HSE06 + spin-orbit coupling gives hole carriers in MoTe₂ (space group P6̄m2) a S at carrier concentration 1e+18 cm⁻³ and T = 600 K of 590 uV/K, a S at carrier concentration 1e+19 cm⁻³ and T = 600 K of 393 uV/K, a S at carrier concentration 1e+20 cm⁻³ and T = 600 K of 204 uV/K and a S at carrier concentration 1e+21 cm⁻³ and T = 600 K of 75 uV/K. r2SCAN+rVV10 gives GeTe₈V₄ (space group F4̄3m) a DOS(E_F) (with SOC) of 1.01 per eV per atom. r2SCAN + spin-orbit coupling predicts that electron carriers in C₅H₄Cl₂Cu₃N₃ (space group P2₁/m) (remark: The undoped crystal's own electrons and holes change the coefficient by 10 μV/K or more up to 10¹⁸ per cm³ at 600 K and up to 10¹⁹ at 900 K, and the second set's often at heavier doping and lower temperature too. Those values hang on the gap, and on giving electrons and holes the same relaxation time. r2SCAN usually makes a gap too narrow. HSE06 gives these bands a gap of 2.11 eV) has a S at carrier concentration 1e+18 cm⁻³ and T = 600 K of -693 uV/K, a S at carrier concentration 1e+19 cm⁻³ and T = 600 K of -508 uV/K, a S at carrier concentration 1e+20 cm⁻³ and T = 600 K of -311 uV/K and a S at carrier concentration 1e+21 cm⁻³ and T = 600 K of -119 uV/K. DFT-r2SCAN predicts that PbS₄Tm₂ (space group Pnma) has a mean atomic volume of 23.8 A^3/atom. DFT-r2SCAN gives F₄LiSb (space group P2₁3) a powder d_eff of 0.53 pm/V, a largest nonlinear optical coefficient d with fundamental and second harmonic polarised in the same direction of 0.73 pm/V, an index of refraction of 1.597 and a Miller coefficient of 0.144 pm/V. DFT-r2SCAN predicts that Ge₃Ru₂Y₃ (space group Cmcm) has an electrical resistivity along the a axis at 300 K of 48 μΩ cm, a resistivity ρ_b at T = 300 K of 120 μΩ cm and a resistivity ρ_c at T = 300 K of 110 μΩ cm. DFT-HSE06 gives Nd₂O₂Se (space group P3̄m1) an ε_inf of 4.98, an index of refraction of 2.23, a birefringence magnitude of 0.010, a reflectance R (hν < E_g) of 0.145 and an electronic polarizability of 13.3 Å³ per formula unit. HSE06 + spin-orbit coupling predicts that electron carriers in LaO₁₉Ta₇ (space group P6̄c2) has a maximum S²σ/τ at 300 K of 7.5 ×10¹⁰ W/(m K² s), a maximum S²σ/τ at 600 K of 11 ×10¹⁰ W/(m K² s) and a maximum S²σ/τ at 900 K of 14 ×10¹⁰ W/(m K² s). r2SCAN+rVV10 predicts that Te₃Y₂ (space group C2/m) (temperature: 600 K) has a frequency at which the normalised accumulated lattice thermal conductivity reaches 50% of 34 cm-1 and a frequency at which the normalised accumulated lattice thermal conductivity reaches 90% of 99 cm-1. DFT-r2SCAN predicts that CuIn₃P₂S₂ (space group P4̄m2) (temperature: 600 K) has a median phonon MFP for thermal transport of 67 nm, a median phonon group velocity (heat-carrying modes) of 2.4 km/s and a median phonon scattering time for heat-carrying modes of 26 ps. r2SCAN+U predicts that CoLaO₆Ru (space group P312) has a NN Co–O separation of 1.88 angstrom, a NN Ru–O separation of 1.91 angstrom and a NN La–O separation of 2.43 angstrom. r2SCAN+rVV10 predicts that AgGaGeSe₄ (space group I4̄) has a NN Ge–Se separation of 2.37 angstrom, a NN Ga–Se separation of 2.43 angstrom and a NN Ag–Se separation of 2.63 angstrom. r2SCAN + spin-orbit coupling gives electron carriers in RbSb₂Se₄ (space group P1̄) (remark: The undoped crystal's own electrons and holes change the coefficient by 10 μV/K or more up to 10¹⁸ per cm³ at 900 K, and the second set's often at heavier doping and lower temperature too. Those values hang on the gap, and on giving electrons and holes the same relaxation time. r2SCAN usually makes a gap too narrow. HSE06 gives these bands a gap of 1.56 eV) a S at carrier concentration 1e+18 cm⁻³ and T = 900 K of -676 uV/K, a S at carrier concentration 1e+19 cm⁻³ and T = 900 K of -499 uV/K, a S at carrier concentration 1e+20 cm⁻³ and T = 900 K of -304 uV/K and a S at carrier concentration 1e+21 cm⁻³ and T = 900 K of -128 uV/K. r2SCAN+rVV10 gives SeTeW (space group P6̄m2) a per-axis rms displacement of W atoms from equilibrium at 298 K of 0.070 angstrom, a per-axis rms displacement of Te atoms from equilibrium at 298 K of 0.075 angstrom and a per-axis rms displacement of Se atoms from equilibrium at 298 K of 0.076 angstrom. DFT-HSE06 predicts that CuPS₄Sr (space group I4̄) has an ε_inf of 4.75, an index of refraction of 2.18, a birefringence magnitude of 0.158, a reflectance R (hν < E_g) of 0.138 and an electronic polarizability of 22.3 Å³ per formula unit. r2SCAN + spin-orbit coupling gives electron carriers in CaCl2-type Br₂Ca (space group Pnnm) a S at carrier concentration 1e+18 cm⁻³ and T = 600 K of -592 uV/K, a S at carrier concentration 1e+19 cm⁻³ and T = 600 K of -395 uV/K, a S at carrier concentration 1e+20 cm⁻³ and T = 600 K of -215 uV/K and a S at carrier concentration 1e+21 cm⁻³ and T = 600 K of -115 uV/K.